Simulation summary

With r²SCAN, we obtain for AlO₆PtRh [P3̄1c, #163] a Pt 5d projected DOS at the Fermi level (states/eV per Pt atom) of 0.27, an Al 3p projected DOS at the Fermi level (states/eV per Al atom) of 0.008, a Rh 4d projected DOS at the Fermi level (states/eV per Rh atom) of 0.39 and an O 2p projected DOS at the Fermi level (states/eV per O atom) of 0.20.

Calculations on Na3Sc2NpSe6 [C2/m] with r²SCAN yield an effective mass of holes at 3° to the a-axis of 3.6 m₀, a b-axis hole mass mh,b of 7.1 m₀ and a mh* (3° from c*) of 23 m₀.

Calculations on Se₃Sr [P4̄2₁m, #113] with HSE yield a computed Eg (direct) of 2.04 eV and a computed band-gap energy (incl. SOC) of 1.94 eV.

Calculations on F₆RhSr [R3̄, #148] with r²SCAN yield a minimum Rh–F interatomic distance of 1.92 angstrom and a minimum Sr–F interatomic distance of 2.68 angstrom.

Calculations on Ca₃Ga₄Pt₂ [C2/m, #12] with r²SCAN yield a Re(ε) at 633 nm of -4.8 and an ε2 at 633 nm of 14.

With r²SCAN, we obtain for FeRhSn4 [I422] a minimum Fe–Rh interatomic distance of 2.73 angstrom and a minimum Rh–Sn interatomic distance of 2.82 angstrom.

Calculations on Ac₃CeCs₃Se₈ [R3̄m, #166] with r2SCAN+rVV10 yield a zz component of the Ac electric-field-gradient tensor in its principal axis system of 15.8 ×10²¹ V/m² and an Ac quadrupolar asymmetry parameter ηQ of 0.23.

Calculations on Cu₅MgSc₆ [Cmmm, #65] with r²SCAN yield an interband contribution to ε2 at 3 eV of 8.8 and an interband contribution to ε2 at 5 eV of 8.1.

Calculations on I₄K₁₂O₃S [Im3̄m, #229] with r2SCAN+rVV10 yield a minimum K–O interatomic distance of 2.50 angstrom, a minimum K–S interatomic distance of 2.92 angstrom and a minimum K–I interatomic distance of 3.83 angstrom.

With r2SCAN+rVV10, we obtain for rock-salt RbH [Fm-3m] a 11 component of the elastic stiffness tensor in Voigt notation of 30.9 GPa, a 12 component of the elastic stiffness tensor in Voigt notation of 3.8 GPa and a 44 component of the elastic stiffness tensor in Voigt notation of 6.8 GPa.

With r2SCAN+rVV10 shifted to the HSE06 gap, we obtain for K2NaPuBr6 [P21/c] a long-wavelength refractive index of 1.68, a high-frequency dielectric constant of 2.83, a refractive index n (λ = 589 nm) of 1.70, a long-wavelength birefringence of 0.009, an optical anisotropy Δn (589 nm) of 0.010 and a V-number of 44.

With r2SCAN+U+rVV10, we obtain for CrMn₅O₁₂ [C2/m, #12] a bulk modulus B of 80 GPa.